Computed values

According to rev-vdW-DF2, the reaction 8 AlH3(N(CH3)3)(g) + 1/2 [RuCl4]2(g) → RuAl6(s) + 2 AlHCl2(g) + 8 N(CH3)3(g) + 11 H2(g) (remark: this method missed its lab check, putting depositions too far uphill) has an electronic reaction energy ΔEr of -6.77 eV, a reaction free energy at 200 °C with each gas at 1 bar of -14.64 eV, a reaction free energy at 300 °C with each gas at 1 bar of -16.15 eV and a reaction free energy at 400 °C with each gas at 1 bar of -17.68 eV. At the transition-state theory on r2SCAN+rVV10 level, the reaction Si-O + NH3 → Si-NH2 + H-O of one molecule with one Si-O bond in TiSi2O6 with an amorphous structure (at one 1.63 Å bond picked as typical, with the attacked Si bonded to 4 O, and the leaving O to 2 Si at an angle of 126° to the bond) (remark: not checked against measurements; a learned potential made the glass; other bonds change too; includes the molecule's move from another atom, where it may react more easily; no tunnelling or back reaction) shows a log10(A/s⁻¹) at 25 °C (ZPE term included in A) of 14.4, a log10(A/s⁻¹) at 400 °C (ZPE term included in A) of 13.3 and a log10(A/s⁻¹) at 900 °C (ZPE term included in A) of 12.9. At the r2SCAN+rVV10 level, the reaction Hf-O + H2 → Hf-H + H-O of one molecule with one Hf-O bond in Hf2Si2O5N2 with an amorphous structure (at one 2.17 Å bond picked as typical, with the attacked Hf bonded to 6 O and 1 N, and the leaving O to 1 Si and 2 Hf at angles of 98° and 121° to the bond, at the transition state) (remark: a learned potential made the glass; other bonds change too; the attacked bond doesn't fully break) shows a ν_imag (rest of the glass frozen) of 542 cm^-1, an internuclear distance r between the attacked hafnium and the leaving oxygen of 2.32 Å, a distance from the molecule-derived attacking H to the attacked Hf site of 2.15 Å, an internuclear distance r between the attacking and transferred H atoms of the molecule of 1.27 Å and an interatomic distance between the departing O and the migrating H of 1.09 Å. At the r2SCAN+rVV10 level, the reaction F(g) → F(surface) on reconstructed clean C54-TiSi2(001) after adsorption of 23.0 F per nm² (1.57 nm² cell) (remark: not checked against measurements; a rebuilt layer, which a real surface needn't reach; r2SCAN+rVV10's magnetism here may be an artefact) shows an average reaction energy from zero to this coverage of -5.18 eV. According to HSE06 ΔSCF on r2SCAN+rVV10 geometries, an O atom (in C3H8AlO2; bonded to C and Al; accepting 2 H bonds from O) of the adsorbed product of the step O-AlMe(OiPr)* + H2O → O-Al(OH)(OiPr)* + CH4 (earlier: AlMe2(OiPr) monomer binds at O-H and loses Me as CH4) on hydroxylated hexagonal La2O3(0001) with a surface OH concentration of 10.0 × 10¹⁴ cm⁻² (coverage 0.83 per nm²) (remark: not checked against measurements; one of several forms of this termination; the surface is metastable, as it has a lower form; the product may have lower forms; a little less sure, as it converged slowly) has an O 1s core-electron binding energy shift (ΔCEBE) from O bonded to both C and Al in an isolated (CH3)2AlOCH(CH3)2 molecule of -1.61 eV. According to HSE06 + one-dimensional multiphonon theory, F on N's site next to S on N's site in wurtzite GaN (P63mc) (net spin 0 μB at charge +3 and 1 μB at charge +2, in a metastable form at charge +3) (remark: one charge is never the lowest (negative U); the pair isn't bound at some charges; one vibration describes it poorly; from an extrapolated curve; near or past the s-wave limit, so it only shows fast capture; such values missed their lab check badly, and real capture can be far faster) has a direct multiphonon-emission cross section for conduction-band electron capture at 300 K, q = +3 of 1e-11 cm², a direct multiphonon-emission cross section for conduction-band electron capture at 150 K, q = +3 of 2.4e-11 cm², a direct multiphonon-emission cross section for conduction-band electron capture at 450 K, q = +3 of 5.8e-12 cm², a direct multiphonon rate coefficient for electron capture at T = 300 K into the defect with initial charge q = +3 of 0.00027 cm³/s and an Ea of the electron capture cross section around 300 K, defect initially in charge state +3 of -0.03 eV. According to TASK on r2SCAN+rVV10 geometries, the Pt(111)/w-AlN(0001)/Pt(111) capacitor in short circuit (8 cation planes thick, fcc Pt strained to fit the film, abrupt single-domain model, with 1/3 N removed for each outermost cation at its top interface, polarized toward the top interface) (remark: not checked against measurements; an electrode reconstructed) has an electric field across the film thickness (negative when opposing the polarisation) of -13.4 MV/cm. According to RPBE//rev-vdW-DF2, N(CH3)2-precovered (3.9 nm⁻²), Si-terminated NbSi2(10-12) with adsorbed SiH3Cl (1.53 nm² cell) (remark: the same calculation in rev-vdW-DF2 missed its lab check on clean surfaces; an adsorbed state may be short-lived; it binds differently on the clean surface) has an adsorption energy relative to that on the clean surface (positive = destabilized) of 0.43 eV. At the r2SCAN with semicore states level, an In atom (bonded to 5 O at 2.06 to 2.40 Å) in amorphous oxide with a metal composition of In:Ga:Zn = 3:2:1 (defect-free, quenched sample 6) (remark: such values missed their lab check, which had only other elements; a learned potential made the glass) shows a ¹¹⁵In NMR quadrupolar coupling parameter C_Q of 149 MHz. According to optB88-vdW on rev-vdW-DF2 geometries, an ordered monolayer of the carboxylic acid C5H10O2 (R-COOH → RCOO* + ½ H2, R = butyl) on bare Nb(110) (remark: not checked against measurements; a small difference, which magnifies errors; at one density or more, a carboxylate has bent over, and binds through its carbon too) has a reaction energy per additional molecule as coverage goes from 3.72 to 4.34 nm⁻² (negative if favourable) of -3.1 eV and a reaction energy per additional molecule as coverage goes from 4.34 to 5.21 nm⁻² (negative if favourable) of -2.8 eV. At the binary-encounter-Bethe (BEB) theory on G0W0 levels//ωB97X-D3(BJ) level, gaseous Al(NCO)2 (name: bis(isocyanato)aluminium) (remark: this method missed its lab check) shows a maximum total EI cross section of 11.9 Å². According to binary-encounter-Bethe (BEB) theory on G0W0 levels//ωB97X-D3(BJ), gaseous SeMeBr (name: bromo(methyl)selenium) (remark: this method missed its lab check) has a maximum total EI cross section of 12.1 Å².